Within PET-OMat-S (machine-learned potential), AgAl5Ni4 in P4/mmm, #123 is found to have an energy of formation of -0.53 eV/atom.
Within HSE06+D3(BJ), ordered PtSe0.5S1.5 in P-3m1, #164 (remark: doubtful: it includes the strain energy of another functional's geometry) is found to have an energy of formation of -0.49 eV/atom.
LaAlO3 in Imma was studied in PBEsol, where its energy of formation equals -3.45 eV/atom. In experiments on LaAlO3 (R-3c), the formation enthalpy is -3.7185 eV/atom (298 K).
Within r2SCAN, CN2NbTi2 in I4mm, #107 is found to have an energy of formation of -1.44 eV/atom.
Within vdW-DF-cx, Cl6Li2Te in P-31m, #162 (remark: doubtful: it includes the strain energy of another functional's geometry) is found to have an energy of formation of -1.30 eV/atom.
ordered Ba0.5Sr1.5HfSe4 in Pm, #6 was studied in HSE06, where its energy of formation equals -1.85 eV/atom.
Within r2SCAN, Br2Cl4CsRbRu in I-4m2, #119 is found to have an energy of formation of -1.45 eV/atom.
CsKNaUCl6 in F-43m was studied in r2SCAN, where its energy of formation equals -2.23 eV/atom.
Within PBEsol, CrHf7N4Zn4 in Cm, #8 is found to have an energy of formation of -0.92 eV/atom.
LiMgRh2Zn2 in P1 was studied in r2SCAN, where its energy of formation equals -0.36 eV/atom.
TiVNi2SiGe3 in C2/m was studied in N12 (remark: doubtful: it includes the strain energy of another functional's geometry), where its energy of formation equals -0.47 eV/atom.
CuLa3Pt in C2/m, #12 was studied in PET-OMAD-S (machine-learned potential), where its energy of formation equals -0.55 eV/atom.
Within r2SCAN, ordered ZnSn0.75Si0.25P2 in C2, #5 is found to have an energy of formation of -0.29 eV/atom.
Cu2Mg4Y3 in C2/m, #12 was studied in MS1 (remark: doubtful: it includes the strain energy of another functional's geometry), where its energy of formation equals -0.10 eV/atom.
ordered Ba0.5Sr0.5InP in Imma, #74 was studied in PBEsol, where its energy of formation equals -0.69 eV/atom.
Within optB88-vdW, CSi3Sn2 in Cm, #8 (remark: doubtful: it includes the strain energy of another functional's geometry) is found to have an energy of formation of 0.30 eV/atom.